compound	space group	system	theory	remark	result
ordered AlP0.25As0.75	R3m, rhombohedral	+1% (0001) biaxial strain	r2SCAN	-	volume 22.6 Å³/atom
ordered W0.25Mo0.75Se2	P-6m2, hexagonal	-	GFN1-xTB (tight binding)	doubtful: it relaxed to a cell whose proportions differ from the given one's by over 8%	lowest optical phonon at the zone centre (negative if imaginary) 11.21 cm⁻¹